Computed values

With r²SCAN+D3(BJ)-ATM, we obtain for a neutral Mg vacancy (next to 12 Mg) in Mg7In in Fm-3m (64-atom cell, Mg-rich) (remark: doubtful) a formation enthalpy of 1.22 eV.

Calculations on a neutral selenium-site vacancy (site 3 of 3) in La6PtSe5 in C2/m (36-atom supercell, elemental reference states) with r²SCAN+rVV10 yield a formation enthalpy of 5.32 eV.

With r²SCAN, we obtain for neutral cadmium on the lithium site in Li2CdGe in Fm-3m (32-atom supercell, elemental reference states) (remark: doubtful) a formation enthalpy of 0.91 eV.

Calculations on a neutral barium-site vacancy in BaPt4In in F-43m (24-atom supercell, elemental reference states) with HSE06 (remark: doubtful: it includes the strain energy of another functional's geometry) yield a formation enthalpy of 2.33 eV.

With r²SCAN, we obtain for a neutral phosphorus-site vacancy (next to 1 Al, 2 Ga and 1 In) in InGa2Al2P5 in Cm (30-atom supercell, elemental reference states) a formation enthalpy of 3.74 eV.

With vdW-DF2, we obtain for neutral iodine on the bromine site in Y2O2BrI in P4mm (48-atom supercell, elemental reference states) (remark: doubtful: it includes the strain energy of another functional's geometry) a formation enthalpy of 0.80 eV.

With BLYP, we obtain for a neutral tellurium-site vacancy (site 4 of 4) in AuGaTe2 in P1 (32-atom supercell, elemental reference states) (remark: doubtful: it includes the strain energy of another functional's geometry) a formation enthalpy of 0.47 eV.

Calculations on a neutral bismuth-site vacancy (next to 3 Au and 3 Cu) in AuCu3Sn2Bi2 in P3m1 (32-atom supercell, elemental reference states) with r²SCAN+SOC (remark: doubtful: it includes the strain energy of another functional's geometry) yield a formation enthalpy of 0.82 eV.

Calculations on a neutral gold-site vacancy (site 2 of 3) in Au5Ag6Sn in Immm (36-atom supercell, elemental reference states) with PBEsol yield a formation enthalpy of 0.99 eV.

Calculations on a neutral antimony-site vacancy (next to 2 Al and 2 In) in In3Al2AsSb4 in C2 (30-atom supercell, elemental reference states) with r²SCAN yield a formation enthalpy of 3.26 eV.

With OFR2, we obtain for a neutral silver-site vacancy (9-fold site) in Sc3Ag4Ge2 in P31m (27-atom supercell, elemental reference states) (remark: doubtful: it includes the strain energy of another functional's geometry) a formation enthalpy of 0.57 eV.

Calculations on a neutral nitrogen-site vacancy (site 1 of 4) in Ti4NbCN4 in R3m (40-atom supercell, elemental reference states) with PET-OMat-S (machine-learned potential) yield a formation enthalpy of 2.63 eV.

Calculations on a neutral Sb vacancy (next to 2 Ca, 2 Hf and 6 Sb) in CaHfAg2Sb4 in P4mm (32-atom cell, from the pure elements) with r²SCAN+D3(BJ)-ATM (remark: doubtful: it includes the strain energy of another functional's geometry) yield a formation enthalpy of 0.32 eV.

With r²SCAN+D3(BJ)-ATM, we obtain for a neutral palladium-site vacancy (site 2 of 5) in VPd14Ga in P4/mmm (32-atom supercell, elemental reference states) a formation enthalpy of 1.21 eV.

With HSE06, we obtain for a neutral Y vacancy (next to 12 Ir, 1 Y and 3 Zr) in Y3ZrIr8 in Cm (36-atom cell, from the pure elements) (remark: doubtful: it includes the strain energy of another functional's geometry) a formation enthalpy of 3.61 eV.

Calculations on a neutral magnesium-site vacancy (next to 1 Ca, 10 Mg and 1 Zr) in CaMg14Zr in P-6m2 (32-atom supercell, elemental reference states) with rSCAN (remark: doubtful: it includes the strain energy of another functional's geometry) yield a formation enthalpy of 0.56 eV.

With LDA, we obtain for a neutral silicon self-interstitial in Sn2Si4C5Ge in P2 (24-atom supercell, elemental reference states) (remark: doubtful: it includes the strain energy of another functional's geometry) a formation enthalpy of 4.50 eV.

Calculations on a neutral oxygen-site vacancy (site 1 of 8) in Ta2NbSbO10 in Cm (28-atom supercell, elemental reference states) with MACE-MPA-0+D3(BJ) (machine-learned potential) yield a formation enthalpy of 2.32 eV.

With PBEsol+D3, we obtain for a neutral gallium self-interstitial in In3Ga2AlAs6 in Pm (24-atom supercell, elemental reference states) (remark: doubtful: it includes the strain energy of another functional's geometry) a formation enthalpy of 1.75 eV.

Calculations on a neutral silver-site vacancy in AuAgIn in I4mm (27-atom supercell, elemental reference states) with r²SCAN+D3(BJ) yield a formation enthalpy of 0.23 eV.

Calculations on a neutral gallium-site vacancy (site 1 of 3) in In5Ga3Se8 in Pm (32-atom supercell, elemental reference states) with HSE06+D3(BJ) (remark: doubtful: it includes the strain energy of another functional's geometry) yield a formation enthalpy of 2.89 eV.

With PET-MAD-S 1.6 (machine-learned potential), we obtain for a neutral N vacancy (next to 3 Ga and 1 Sc) in InGa3ScAlN6 in R3 (24-atom cell, from the pure elements) a formation enthalpy of 3.03 eV.

With r²SCAN, we obtain for a neutral Ar interstitial in Sr2MgIn7 in P-4m2 (30-atom cell, from the pure elements) a formation enthalpy of 3.09 eV.

Calculations on a neutral nitrogen-site vacancy in alpha-Gd2NCl3 (24-atom supercell, elemental reference states) with r²SCAN (remark: doubtful: it includes the strain energy of another functional's geometry) yield a formation enthalpy of 5.14 eV.